O6 Pt2 Sn1, neutral V_O center (next to 1 Pt and 2 Sn) in a sheet, 27-atom host supercell
functional: r2SCAN meta-GGA
remark: doubtful
ionization energy: 7.0 eV

(110) Ga2 In1 Sb3 surface (space group Cmc21, no. 36), 4.3 Å thick layer
functional: DFT (PBEsol)
ionization energy: 5.1 eV

Cm3CdO4 (space group Pm-3m, no. 221)
functional: DFT (PBEsol)
remark: not the ground state
bulk modulus: 131 GPa

Al4 Au2 Si1 Y1 (space group P4/nmm, no. 129), neutral Au_Si center, 32-atom host supercell
functional: r2SCAN meta-GGA
mean density of states in a window of roughly ±0.4 eV centred on EF: 0.239 states/eV per atom

Y2V2O7 (space group Fd-3m), Bi substituting for Y, 1 in 8
functional: mBEEF
remark: doubtful: it includes the strain energy of another functional's geometry
substitution energy E_sub: 7.1 eV

(110) O3 Sn1 Sr1 surface (space group Cmcm, no. 63), 6.1 Å thick layer
functional: HISS
electron affinity (EA): 2.8 eV

(10-11) Ir3 Ru1 surface (space group P63/mmc, no. 194), 9.6 Å thick layer
functional: optB88-vdW
remark: doubtful: it includes the strain energy of another functional's geometry
specific surface energy: 3.2 J/m^2

Mg5 P8 (space group C2/m, no. 12), Ca_Mg center (site 3 of 3), substitution level 1/10
functional: PET-MAD-S 1.6 (machine-learned potential)
substitution energy E_sub: -1.3 eV